DFT results

At the r²SCAN level, the (101̄4) face of rhombohedral GaLaO₃ (remark: on (10−14), O next to Ga, H to Ga and O) shows a r2SCAN E_act for H₂O_ads dissociation of 0.07 eV and a r2SCAN transition-state energy for H₂O dissociation of -0.68 eV. According to r²SCAN, the (0 0 1) face of CaHfIr (space group P4/nmm, tetragonal) (remark: on (001), O next to Ca, H to Ca and Ir) has a r2SCAN E_act for H₂O_ads dissociation of 0.01 eV and a r2SCAN transition-state energy for H₂O dissociation of -0.823 eV. According to r²SCAN, the (1 0 1) face of Bi₃In₅ (space group I4/mcm, tetragonal) (remark: on the In side of (101), next to In) has a r2SCAN E_act for H₂O_ads dissociation of 1.10 eV, a ΔE‡_diss from H₂O(g) (r²SCAN) of 0.84 eV, a r²SCAN co-adsorption energy of adjacent H₂O fragments of 0.37 eV and a r2SCAN transition-state energy for H₂O dissociation of 0.839 eV. At the r²SCAN level, the (1 1 1) face of ScTl₃ (space group Pm3̄m, cubic) (remark: on (111), O next to Sc, H to Sc and Tl) shows a r2SCAN E_act for H₂O_ads dissociation of 0.83 eV and a r2SCAN transition-state energy for H₂O dissociation of -0.014 eV. According to r²SCAN, the (112) surface of NbCo2B4 (space group Immm) (remark: on (112), O next to Nb, H to B and Nb) has a r2SCAN E_act for H₂O_ads dissociation of 0.82 eV, a r²SCAN co-adsorption energy of adjacent H₂O fragments of -0.91 eV and a r2SCAN transition-state energy for H₂O dissociation of -0.072 eV. According to r²SCAN, the (1 3 1) face of C₆Ti₅Zr (space group C2/m, monoclinic) (remark: on (131), O next to Zr, H to C and Zr) has a r2SCAN E_act for H₂O_ads dissociation of 0.40 eV and a r2SCAN transition-state energy for H₂O dissociation of -0.346 eV. At the r²SCAN level, the (1 1 0) face of Mo₃Ta₂ (space group I4/mmm, tetragonal) (remark: on (110), O next to Ta, H to Mo and Ta) shows a r2SCAN E_act for H₂O_ads dissociation of 0.21 eV and a r2SCAN transition-state energy for H₂O dissociation of -0.546 eV. According to r²SCAN, the (1 2 1) face of Hf₃Rh₄Si₄ (space group Immm, orthorhombic) (remark: on (121), O next to Hf, H to Hf and Rh) has a r2SCAN E_act for H₂O_ads dissociation of 0.30 eV, a r2SCAN transition-state energy for H₂O dissociation of -0.81 eV and a r²SCAN co-adsorption energy of adjacent H₂O fragments of -2.16 eV. At the r²SCAN level, the (1 3 0) face of GeN₂Zr₄ (space group Cmcm, orthorhombic) (remark: on (130), next to Zr) shows a r2SCAN E_act for H₂O_ads dissociation of 0.14 eV, a r²SCAN co-adsorption energy of adjacent H₂O fragments of -2.91 eV and a r2SCAN transition-state energy for H₂O dissociation of -0.716 eV. According to r²SCAN, the (110) surface of Heusler CuAuZn2 (space group Fm-3m) (remark: on (110), O next to Cu and Zn, H to Au) has a r2SCAN E_act for H₂O_ads dissociation of 0.99 eV, a ΔE‡_diss from H₂O(g) (r²SCAN) of 0.62 eV and a r2SCAN transition-state energy for H₂O dissociation of 0.619 eV. At the r²SCAN level, the (3 0 1) face of Ni₅Rh₄ (space group I4/mmm, tetragonal) (remark: on (301), O next to Ni and Rh, H to Rh) shows a r2SCAN E_act for H₂O_ads dissociation of 0.88 eV, a ΔE‡_diss from H₂O(g) (r²SCAN) of 0.38 eV and a r2SCAN transition-state energy for H₂O dissociation of 0.379 eV. At the r²SCAN level, the (0001) face of η-Hf₃N₂ (space group R3̄m, rhombohedral) (remark: on (0001), next to Hf) shows a r2SCAN E_act for H₂O_ads dissociation of 0.21 eV, a r2SCAN transition-state energy for H₂O dissociation of -0.726 eV and a r²SCAN co-adsorption energy of adjacent H₂O fragments of -3.97 eV. At the r²SCAN level, the (010) surface of SmIrIn2 (space group Cmcm) (remark: on (010), O next to Sm, H to Ir) shows a r2SCAN E_act for H₂O_ads dissociation of 0.35 eV, a r²SCAN co-adsorption energy of adjacent H₂O fragments of -1.99 eV and a r2SCAN transition-state energy for H₂O dissociation of -0.473 eV. According to r²SCAN, the (010) surface of Ti2NbC3 (space group Pnma) (remark: on (010), O next to Ti, H to C and Ti) has a r2SCAN E_act for H₂O_ads dissociation of 0.54 eV and a r2SCAN transition-state energy for H₂O dissociation of -0.06 eV. According to r²SCAN, the (010) surface of TiWNi6 (space group Pmm2) (remark: on the TiNi3 side of (010), O next to Ti, H to Ni and Ti) has a r2SCAN E_act for H₂O_ads dissociation of 0.43 eV and a r2SCAN transition-state energy for H₂O dissociation of -0.511 eV. According to r²SCAN, the (0 1 0) face of Bi₂TeZr₃ (space group Cmcm, orthorhombic) (remark: on (010), O next to Zr, H to Bi and Zr) has a r2SCAN E_act for H₂O_ads dissociation of 0.51 eV and a r2SCAN transition-state energy for H₂O dissociation of -0.82 eV. At the r²SCAN level, the (1 0 0) face of V (space group Pm3̄n, cubic) (remark: on (100)) shows a r2SCAN E_act for H₂O_ads dissociation of 0.23 eV, a r2SCAN transition-state energy for H₂O dissociation of -0.795 eV and a r²SCAN co-adsorption energy of adjacent H₂O fragments of -3.21 eV. According to r²SCAN, the (111) surface of Co23B6 (space group Fm-3m) (remark: on (111), next to Co) has a r2SCAN E_act for H₂O_ads dissociation of 0.75 eV, a ΔE‡_diss from H₂O(g) (r²SCAN) of 0.11 eV, a r²SCAN co-adsorption energy of adjacent H₂O fragments of -1.01 eV and a r2SCAN transition-state energy for H₂O dissociation of 0.105 eV. According to r²SCAN, the (1 1 1) face of Pb₃Th (space group Pm3̄m, cubic) (remark: on (111), O next to Th, H to Pb and Th) has a r2SCAN E_act for H₂O_ads dissociation of 0.68 eV, a r²SCAN co-adsorption energy of adjacent H₂O fragments of -1.24 eV and a r2SCAN transition-state energy for H₂O dissociation of -0.184 eV. At the r²SCAN level, the (101̄1) face of HfTi₂ (space group P6/mmm, hexagonal) (remark: on (10−11), O next to Hf and Ti, H to Hf) shows a r2SCAN E_act for H₂O_ads dissociation of 0.24 eV and a r2SCAN transition-state energy for H₂O dissociation of -0.84 eV. At the r²SCAN level, the (0 1 0) face of HfN₃Zr₅ (space group Cmmm, orthorhombic) (remark: on (010), next to Zr) shows a r2SCAN E_act for H₂O_ads dissociation of 0.06 eV, a r²SCAN co-adsorption energy of adjacent H₂O fragments of -3.66 eV and a r2SCAN transition-state energy for H₂O dissociation of -1.112 eV. At the r²SCAN level, the (131) surface of GdNiSi2 (space group Cmcm) (remark: on (131), O next to Gd, H to Gd and Si) shows a r2SCAN E_act for H₂O_ads dissociation of 0.45 eV and a r2SCAN transition-state energy for H₂O dissociation of -0.421 eV.